Computed values

When InRbSiO4 in Pna21 (gap: HSE06, wavelength: 589, thickness: 500) is calculated with an independent-particle absorption spectrum (r2SCAN+rVV10, shifted to HSE06's gap), the calculated absorption onset offset E_onset − E_g is 0.68 eV, the refractive index at a wavelength of 589 nm is 1.66 and the birefringence value (Δn) at λ = 589 nm is 0.020.

We ran a fit to the RPA's screening (on r2SCAN's bands) on ZnPo in P63mc and found that its range-separation parameter is 1.13 Å⁻¹.